Compound & Symmetry & System & Functional & Remark & Result \\
\hline
Ca$_6$TaO$_8$ & Fm$\bar{3}$m & - & r2SCAN meta-GGA & - & density 4.28 g/cm³; energy above the lowest-energy combination of other phases 77 meV atom⁻¹; cohesive energy (E$_{coh}$) 6.03 eV atom⁻¹; DOS at the Fermi level 0.31 per eV per atom \\
MgAl$_2$Te$_4$ & I$\bar{4}$2m & - & HSE06 hybrid DFT & - & computed bandgap 2.3 eV \\
Fe$_3$Si$_4$O$_{10}$(OH)$_2$ & P1 & - & r2SCAN+U+rVV10 & the magnetic order is undecided & largest atomic magnetic moment 3.46 μ_B; μ_0M_s 0.61 T; energy gain of the FM state over the most stable alternative spin configuration 0.0 meV per magnetic atom \\
Ge$_3$Te$_2$O$_{12}$ & R$\bar{3}$ & - & HSE06 hybrid DFT & - & net spin moment 0.0 μB/atom \\
LiTaO$_2$ & Cm & - & r2SCANh & - & net spin moment 0.0 μB/atom \\
CdAl$_2$SnAs$_4$ & I$\bar{4}$ & neutral cadmium vacancy & r2SCAN meta-GGA & - & change in net magnetic moment per vacancy 0.00 μ_B \\
Zn2Be8PoTe9 & Cm & - & r2SCAN+rVV10 & - & computed smallest direct gap 1.89 eV \\
K$_2$PbSnCl$_6$ & P2$_1$/c & (011) surface & r2SCAN+rVV10 & perhaps lowered by a distortion & surface energy γ 0.3 J m-2 \\
Zr13Te18 & P-31m & - & r2SCAN+D3 & - & ΔE$_f$ -1.0 eV atom⁻¹ \\
InNHF & P$\bar{3}$m1 & - & HSE06+D3 & - & ΔE$_f$ -1.0 eV atom⁻¹ \\
NbTe$_2$I$_2$ & C2/m & (010) surface & r2SCAN+rVV10 & - & surface energy γ 0.2 J m-2 \\
Mn$_3$P & I$\bar{4}$ & (110) surface & r2SCAN meta-GGA & - & surface energy γ 1.1 J m-2 \\
Fe$_2$Pd$_5$Pt$_2$ & Cm & (31$\bar{3}$) surface & r2SCAN meta-GGA & - & surface energy γ 1.6 J m-2 \\
CaNi$_2$Al$_3$ & P6/mmm & - & r2SCAN meta-GGA & - & volume 16 A^3/atom \\
CaAc$_2$ZrTe$_6$ & P2$_1$/c & - & rev-vdW-DF2 & - & net spin moment 0.0 μB/atom \\
Hf$_3$Si$_4$Se$_2$ & I4/mmm & - & r2SCAN+rVV10 & - & bulk elastic modulus 102 GPa \\
Re$_3$TcC$_2$ & P$\bar{6}$m2 & - & r2SCAN meta-GGA & - & ΔE$_f$ 0.0 eV atom⁻¹ \\
Pa2O4F & R-3m & neutral O vacancy & r2SCAN meta-GGA & - & change in net magnetic moment per vacancy 0.25 μ_B \\
TiAl$_2$Si & I$\bar{4}$m2 & (111) surface & r2SCAN meta-GGA & - & E$_{vac}$ − E$_F$ 4.2 eV \\
NaY$_2$Al$_7$C$_7$ & P$\bar{6}$m2 & - & r2SCAN meta-GGA & - & net spin moment 0.0 μB/atom \\
RhAs2 & P21/c & (100) surface & r2SCAN meta-GGA & - & surface energy γ 1.1 J m-2 \\
Co3NiPt5 & C2 & - & r2SCAN meta-GGA & - & ΔE$_f$ -0.1 eV atom⁻¹ \\
GeTe$_3$O$_8$ & Ia$\bar{3}$ & carriers: electrons & HSE06 hybrid DFT & - & HSE06 electron effective mass along the lightest direction 1.14 m₀; m$_e$* (HSE06, heaviest direction) 1.14 m₀; assured m*$_{DOS}$,e (HSE06) 1.06 m₀; N$_v$*K* (electrons, HSE06) 0.9; assured HSE06 conduction-band complexity factor 0.9; minimum vertical separation between the two lowest conduction bands near the CBM (HSE06) 0.06 eV \\
Cs$_{18}$Br$_{19}$ & P2/m & - & HSE06 hybrid DFT & - & computed bandgap 3.2 eV \\